Q: What does r2SCAN+rVV10 give for the etch step (*O)3Sn(OH) + HF(g) + H2O(g) → (*O)3SnF + H2O(g) + H2O(g) (HF replacing OH, with H2O as the proton's relay; Sn in place of the reacting Si atom) on α-cristobalite SiO2(101) surface with 4.9 single silanols/nm² (1.63 nm² cell) (remark: not checked against measurements)?
A: The net energy change from isolated reactants to isolated products is -0.09 eV, the relative energy of the adsorbed product state (separated reactants = 0) is -1.50 eV and the energy to remove the two co-adsorbed product molecules to the gas phase is 1.41 eV.

Q: What does rev-vdW-DF2 give for the loss of one H atom from adsorbed CH3CHCHC to the Ru(0001) surface, leaving CH2CHCHC* and H* (remark: not checked against measurements)?
A: The reaction energy with each species adsorbed separately is -0.43 eV.

Q: What does ωB97M-V//r2SCAN+rVV10 give for the ligand transfer F* + AlCl(CH3)2 → Cl* + AlF(CH3)2, which hands Cl to a top In atom (originally bonded to 6 F) on InF3(01-12) surface (1.17 nm² cell) (remark: not checked against measurements; other bonds change too)?
A: The energy of reaction between the separated reactants and the separated products is -0.25 eV, the reaction energy with products still adsorbed, relative to the separated reactants is -2.91 eV and the ΔE_des of the gaseous product is 2.66 eV.

Task: estimate the r2SCAN+rVV10//rev-vdW-DF2 result for the reaction CH2CCH* → CHCCH* + H* on W(110) (remark: not checked against measurements).
Answer: reaction energy with each species adsorbed separately -0.38 eV